crystal, symmetry, case, theory, remark, surface formation energy [J/m2]
spinel Fe2O4Zn, -, (310) surface, r2SCAN+U, -, 1.44
Sc6Al2N, Fm-3m, (111) surface, r2SCAN, -, 1.29
Al3Bi4Ir3La2O18, #147, (01-12) surface, r2SCAN, -, 1.23
Ru2TiSb, I4/mmm, (213) surface, r2SCAN, -, 1.52
Ti4AgGa7Al4, Immm, (211) surface, r2SCAN, -, 1.27
O5Sc2Ti, #36, (110) surface, r2SCAN, -, 0.91
YAgBr2Cl2, Cmmm, (100) surface, r2SCAN, -, 0.05
CaO6Ta2, #200, (111) surface, r2SCAN, -, 1.29
AsSe3Tl3, #160, (11-20) surface, r2SCAN+rVV10, -, 0.19
AcRhSi3, #12, (10-6) surface, r2SCAN, -, 1.14
Li5N3Ti, #44, (101) surface, r2SCAN, may be polar, 1.17
AsRu, #221, (211) surface, r2SCAN, -, 0.01
CSi3Sr2Th3, #193, (11-21) surface, r2SCAN, -, 1.05
ordered Hg0.25Cd0.75Te2, #148, (11-23) surface, r2SCAN+rVV10, perhaps lowered by a distortion, 0.39
Ga4In4S17Zn5, #82, (100) surface, r2SCAN+rVV10, -, 0.65
Li6O48Sb17Ta, #12, (010) surface, r2SCAN, -, 1.57
MoSi2TiZr2, #115, (112) surface, r2SCAN, -, 2.36
K3Na2Ag3Sn4O12, C2/m, (13-3) surface, r2SCAN, -, 0.81
OTa, #221, (221) surface, PBEsol, -, 2.58
Na2O4Zn3, #15, (100) surface, r2SCAN, -, 0.88
InNi4Zr, #216, (331) surface, r2SCAN, -, 2.03
AgAuO2, #14, (100) surface, r2SCAN, -, 1.04
In2O7Sn2, #227, (110) surface, r2SCAN, -, 1.35
CF2O4S, #113, (100) surface, r2SCAN+rVV10, -, 0.12